First-principles data

1. hydroxylated monoclinic ZrO2(-111) surface (4.5 bridging OH/nm²), C atom (bonded to N and 3 C; one of 2 alike) of intact adsorbed SiH2(NHtBu)2, coverage 0.75 per nm²: PBEsol ΔSCF on r²SCAN+rVV10 geometries (remark: its lab check passed, but had no case like this; a bond of the surface opens) C 1s BE (vs. E_vac of the adsorbate-free surface, one-point calibration to experiment) 290.73 eV
2. clean W(110) surface, C atom (in CO; bonded to O, and to 3 W of the surface) of reacted COS (split into CO (on W) and S (on W)), coverage 0.88 per nm²: r²SCAN ΔSCF on r²SCAN+rVV10 geometries (remark: its lab check passed, but had no case like this; other products may be lower) C 1s core-level binding energy relative to EF (calibrated against one experimental peak) 284.59 eV
3. (2×1)-reconstructed Si(100) surface with each dimer atom capped by one H, C atom (in C4H10O2Sb; bonded to 2 H, O and C; one of 2 alike) of the adsorbed product of the step Si-H* + Sb(OEt)3 → Si-Sb(OEt)2* + EtOH, coverage 0.85 per nm²: r²SCAN ΔSCF on r²SCAN+rVV10 geometries (remark: its lab check passed, but had no case like this; the product may have lower forms; less sure, as electrons probably drifted into a level that the hole pulls down) C 1s BE (vs. E_vac of the adsorbate-free surface, one-point calibration to experiment) 290.53 eV
4. clean Ir(111) surface, C atom (bonded to H and 2 C, and to Ir of the surface; C-C 1.44 to 1.48 Å, C-surface Ir 2.16 Å) of intact adsorbed Ir(acac)3, coverage 0.63 per nm²: PBEsol ΔSCF on r²SCAN+rVV10 geometries (remark: its lab check passed, but had no case like this) C 1s core-level binding energy relative to EF (calibrated against one experimental peak) 284.32 eV